DFT results

crystal & system & method & remark & result \\
\hline
ferroelectric o-phase (Pca21) HfO$_2$ (111) layer between two grounded Ru (0001) contacts & 6 cation planes thick, hcp Ru strained to fit the film, abrupt single-domain model, polarization counted from cubic fluorite, with 1/2 F added for each outermost cation at its top interface, polarized toward the top interface, at the interface that the polarization points toward & r²SCAN+rVV10 & not checked against measurements & interplanar distance from the film's interfacial cation layer to the nearest electrode plane 3.22 Å; interface-plane rumpling on the electrode side 0.19 Å; Bader charge per unit area of the electrode half nearer the interface 1.56 e/nm²; mean F Bader charge (outermost F sites of the film) -0.75 e; mean O Bader charge (outermost O sites of the film) -1.28 e; maximum protrusion of film fluorine beyond the film's outermost cations 1.29 Å \\
shorted FeCAP made of (001)-oriented Pca21 HfO$_2$ and (0001)-oriented, titanium-terminated TiB$_2$ electrodes & 8 cation planes thick, AlB2-type TiB2 strained to fit the film, abrupt single-domain model, polarization counted from cubic fluorite, at the interface that the polarization points toward & r²SCAN+rVV10 & not checked against measurements; the film reconstructed here & interplanar distance from the film's interfacial cation layer to the nearest electrode plane 2.61 Å; interface-plane rumpling on the electrode side 0.20 Å; Bader charge per unit area of the electrode half nearer the interface 6.03 e/nm²; mean O Bader charge (outermost O sites of the film) -1.39 e; maximum protrusion of film oxygen beyond the film's outermost cations 1.41 Å \\
WZ Zn$_{0.67}$Mg$_{0.33}$O(0001) between (0001)-oriented titanium plates with no voltage across them & 8 cation planes thick, ordered alloy with zigzag chains of the rarer cation, hcp Ti strained to fit the film, single domain, at the interface that the polarization points toward & r²SCAN+rVV10 & not checked against measurements; an electrode reconstructed; an interface reacted & interplanar distance from the film's interfacial cation layer to the nearest electrode plane 2.50 Å; interface-plane rumpling on the electrode side 1.44 Å; Bader charge per unit area of the electrode half nearer the interface 18.24 e/nm²; mean O Bader charge (outermost O sites of the film) -1.46 e; maximum protrusion of film oxygen beyond the film's outermost cations 2.88 Å \\
ferroelectric o-phase (Pca21) Hf$_{0.5}$Zr$_{0.5}$O$_2$ (001) layer between two grounded W (110) contacts & 8 cation planes thick, ordered alloy, bcc W strained to fit the film, single domain, polarization counted from cubic fluorite, with Sn in place of all the outermost cations at its top interface, polarized away from the top interface, at the interface that the polarization points away from & r²SCAN+rVV10 & not checked against measurements; an interface reacted & interplanar distance from the film's interfacial cation layer to the nearest electrode plane 2.85 Å; interface-plane rumpling on the electrode side 0.28 Å; Bader charge per unit area of the electrode half nearer the interface 6.57 e/nm²; mean O Bader charge (outermost O sites of the film) -1.14 e; maximum protrusion of film oxygen beyond the film's outermost cations 1.69 Å \\
shorted FeCAP made of (001)-oriented Pca21 Hf$_{0.5}$Zr$_{0.5}$O$_2$ and (100)-oriented, oxygen-terminated IrO$_2$ electrodes & 10 cation planes thick, ordered alloy, rutile IrO2 strained to fit the film, abrupt single-domain model, polarization counted from cubic fluorite, at the interface that the polarization points away from & r²SCAN+rVV10 & not checked against measurements; the film became distorted at an interface; the film reconstructed here & interplanar distance from the film's interfacial cation layer to the nearest electrode plane 1.73 Å; interface-plane rumpling on the electrode side 0.39 Å; Bader charge per unit area of the electrode half nearer the interface -0.64 e/nm²; mean O Bader charge (outermost O sites of the film) -1.08 e; maximum protrusion of film oxygen beyond the film's outermost cations 1.53 Å \\
a shorted capacitor of wurtzite Al0.86B0.14N (0001) between Cu(111) electrodes & 8 cation planes thick, ordered alloy with zigzag chains of the rarer cation, fcc Cu strained to fit the film, abrupt single-domain model, at the interface that the polarization points away from & r²SCAN+rVV10 & not checked against measurements; the electrode is strained by up to 6.1% & interplanar distance from the film's interfacial cation layer to the nearest electrode plane 2.42 Å; interface-plane rumpling on the electrode side 0.13 Å; Bader charge per unit area of the electrode half nearer the interface 3.44 e/nm²; mean N Bader charge (outermost N sites of the film) -2.12 e; maximum protrusion of film nitrogen beyond the film's outermost cations 0.63 Å \\
ferroelectric o-phase (Pca21) Hf$_{0.5}$Zr$_{0.5}$O$_2$ (111) layer between two grounded Ru (0001) contacts & 6 cation planes thick, ordered alloy, hcp Ru strained to fit the film, abrupt single-domain model, polarization counted from cubic fluorite, with V in place of all the outermost cations and 1/2 O added for each outermost cation at its top interface, polarized away from the top interface, at the interface that the polarization points toward & r²SCAN+rVV10 & not checked against measurements & interplanar distance from the film's interfacial cation layer to the nearest electrode plane 2.82 Å; interface-plane rumpling on the electrode side 0.16 Å; Bader charge per unit area of the electrode half nearer the interface -0.66 e/nm²; mean O Bader charge (outermost O sites of the film) -1.27 e; maximum protrusion of film oxygen beyond the film's outermost cations 0.81 Å \\
ferroelectric o-phase (Pca21) ZrO$_2$ (111) layer between two grounded Ru (0001) contacts & 6 cation planes thick, hcp Ru strained to fit the film, abrupt single-domain model, polarization counted from cubic fluorite, with 1 O removed for each outermost cation at its top interface, polarized toward the top interface, at the interface that the polarization points toward & r²SCAN+rVV10 & not checked against measurements & interplanar distance from the film's interfacial cation layer to the nearest electrode plane 2.31 Å; interface-plane rumpling on the electrode side 0.21 Å; Bader charge per unit area of the electrode half nearer the interface -6.56 e/nm² \\